We ran SCAN+rVV10 on a substitutional Ni impurity at the Pb site in tetragonal PbO (1 in 16) (remark: doubtful: it includes the strain energy of another functional's geometry) and found that its energy of substitution is 0.62 eV.
When Ta substituting for Hf in BaHfN2 (space group P4/nmm) (1 in 8) is calculated with r²SCAN (remark: doubtful), the energy of substitution is 1.51 eV.
We ran MACE-MPA-0 (machine-learned potential) on Ni substituting for Pt (11-fold site) in LaPt6Ge3Si (space group P-6m2) (1 in 18) and found that its energy of substitution is 0.32 eV.
We ran PBEsol on a substitutional Hf impurity at the Ca site in calcium palladium silicide Ca2Pd2Si (space group Fdd2) (1 in 12) and found that its energy of substitution is 1.31 eV.
When a substitutional Si impurity at the P site (site 1 of 6) in ordered In0.5Al0.5P (space group Pm) (1 in 12) is calculated with PBEsol+D3 (remark: doubtful: it includes the strain energy of another functional's geometry), the energy of substitution is 1.89 eV.
We ran SevenNet-0+D3(BJ) (machine-learned potential) on a substitutional P impurity at the S site in ordered ZnS0.5Se0.25Te0.25 (space group P-4m2) (1 in 8) and found that its energy of substitution is 1.54 eV.
When a substitutional Zr impurity at the Y site in magnesium yttrium rhodium phosphide MgY2Rh4P3 (space group C222) (1 in 6) is calculated with r²SCAN, the energy of substitution is 0.82 eV.
We ran r2SCAN+rVV10 on a substitutional As impurity at the N site (next to 2 Si and 2 Sn) in ordered Sn1.5Ge0.5SiN4 (space group R3m) (1 in 16) and found that its energy of substitution is 3.41 eV.